{"formula": "Cd31CmPTe23S8", "sg": "Cm", "xc": "DFT-HSE06", "theoretical electronic band gap [eV]": 1.51}
{"formula": "B20 CoSi", "sg": "P2₁3, No. 198", "case": "dilute Sn impurity", "xc": "DFT-r2SCAN", "solution energy of Sn on the Si site [eV]": 1.77, "enthalpy of solution of Sn substituting for Si at the solubility limit [eV]": 1.77, "volume change per Sn atom substituting for Si [Å³]": 9.7}
{"formula": "CsTi₂OTe₂", "sg": "P4/mmm, No. 123", "xc": "r2SCAN+rVV10", "E_f [eV/atom]": -1.72}
{"formula": "ThScAl", "sg": "I4/mmm", "xc": "DFT-r2SCAN", "incompressibility [GPa]": 66}
{"formula": "RbB4CN3", "sg": "Cmcm", "xc": "DFT-r2SCAN", "E_f [eV/atom]": -1.01}
{"formula": "ScHf₁₃As₁₄", "sg": "P6₃, No. 173", "xc": "DFT-r2SCAN", "incompressibility [GPa]": 132}
{"formula": "Mn₅FeCo₆", "sg": "Cmmm, No. 65", "xc": "DFT-r2SCAN", "incompressibility [GPa]": 208}
{"formula": "Na₃PtAg₂Sn₃ (312)", "sg": "Cmc2₁, No. 36", "xc": "DFT-r2SCAN", "specific surface energy [J/m^2]": 0.52}
{"formula": "Al₂CrTe₄", "sg": "P3̄m1, No. 164", "xc": "r2SCAN+rVV10", "remark": "the magnetic order is undecided", "site magnetic moment (max.) [μB]": 3.72, "Js [T]": 0.22, "absolute spin polarisation at the Fermi level [%]": 87, "ferromagnetic stabilization energy relative to the lowest competing magnetic order [meV per magnetic atom]": 2}
{"formula": "Pd₇Al₁₂", "sg": "P3m1, No. 156", "xc": "DFT-r2SCAN", "E_f [eV/atom]": -0.70}
{"formula": "LuFe₄P₂", "sg": "P4₂/mnm, No. 136", "xc": "DFT-r2SCAN", "site magnetic moment (max.) [μB]": 2.66, "Js [T]": 1.26, "absolute spin polarisation at the Fermi level [%]": 60, "ferromagnetic stabilization energy relative to the lowest competing magnetic order [meV per magnetic atom]": 41}
{"formula": "VO(SeO₃)F", "sg": "P2₁, No. 4", "xc": "r2SCAN+rVV10", "theoretical density [g/cc]": 3.87, "decomposition energy (negative if stable) [meV/atom]": 43, "cohesion energy [eV/atom]": 4.66}
{"formula": "Ag3GeO4", "sg": "P-43n", "case": "(100) surface", "xc": "DFT-r2SCAN", "specific surface energy [J/m^2]": 0.60}
{"formula": "GdCu₂O₄", "sg": "C2/c, No. 15", "xc": "r2SCAN+U", "theoretical electronic band gap [eV]": 0.72}
{"formula": "Co2O3", "sg": "C2/m", "xc": "r2SCAN+U", "E_f [eV/atom]": -1.11}
{"formula": "ErNiAl (112̄0)", "sg": "P6̄2m, No. 189", "case": "no spin", "xc": "DFT-r2SCAN", "specific surface energy [J/m^2]": 1.57}
{"formula": "Au5Bi2Sb4", "sg": "C2/c", "case": "(011) surface", "xc": "r2SCAN+D4", "work function [eV]": 4.43}
{"formula": "BaSr₂Nb₆F₂₀", "sg": "P2₁/m, No. 11", "xc": "DFT-r2SCAN", "V/N [Å3/atom]": 16.0}
{"formula": "Pb₁₇BiTi₆O₃₆", "sg": "Pm, No. 6", "xc": "DFT-HSE06", "theoretical electronic band gap [eV]": 1.45}
{"formula": "Cd₃Te₂Br₂", "sg": "P4₂/nmc, No. 137", "xc": "G0W0 with spin-orbit coupling", "theoretical electronic band gap [eV]": 2.11}
{"formula": "CdS₂ (102̄)", "sg": "P2₁/c, No. 14", "xc": "r2SCAN+rVV10", "specific surface energy [J/m^2]": 0.49}
{"formula": "MgRuB2", "sg": "Pnma", "xc": "DFT-r2SCAN", "theoretical density [g/cc]": 5.61, "decomposition energy (negative if stable) [meV/atom]": 69, "cohesion energy [eV/atom]": 5.33, "total density of states (TDOS) at EF [per eV per atom]": 0.23}
{"formula": "Lu₅Pd₂Au", "sg": "P4/ncc, No. 130", "xc": "DFT-r2SCAN", "V/N [Å3/atom]": 23.1}
{"formula": "Sc₇Ta₂N₇", "sg": "I4/mmm, No. 139", "case": "dilute O impurity", "xc": "DFT-r2SCAN", "solution energy of O on the N site [eV]": -7.07, "enthalpy of solution of O substituting for N at the solubility limit [eV]": -0.06, "volume change per O atom substituting for N [Å³]": -1.8}
{"formula": "Li₂PrAlO₄ (001)", "sg": "I4̄2m, No. 121", "case": "another cut", "xc": "DFT-r2SCAN", "remark": "may be polar", "specific surface energy [J/m^2]": 2.20}
{"formula": "Ti₄InAlN₂ (012)", "sg": "Pmmn, No. 59", "xc": "DFT-r2SCAN", "work function [eV]": 3.72}
{"formula": "Bi₃Rh₃O₁₁", "sg": "Pn3̄, No. 201", "xc": "DFT-r2SCAN", "remark": "the magnetic order is undecided", "magnetic moment [μ_B/atom]": 0.00}
{"formula": "CuMgTeSe3O10", "sg": "P1", "xc": "r2SCAN+U+rVV10", "incompressibility [GPa]": 35}
{"formula": "spinel HgAl₂S₄ (311)", "xc": "the study of adsorption in HSE06 (starting from r2SCAN+rVV10's structures)", "energy of adsorption of CO from the Heyd–Scuseria–Ernzerhof (HSE06) functional [eV]": -0.64}
{"formula": "Pd₄InAl (001)", "sg": "P4/nmm, No. 129", "xc": "RPBE", "RPBE ΔE_ads(*H) [eV]": 0.03}
{"formula": "MnNi₆Ir", "sg": "Fm3̄m, No. 225", "xc": "DFT-r2SCAN", "magnetic moment [μ_B/atom]": 1.14}
{"formula": "Sc4Hf2Ta4SnC8", "sg": "P2/m", "case": "compare: mixture", "xc": "DFT-PBEsol", "PBEsol equilibrium volume [Å3/atom]": 13.87, "E_f (PBEsol) [eV/atom]": -0.775, "maximum atomic moment m_max at the PBEsol level [μB]": 0.00}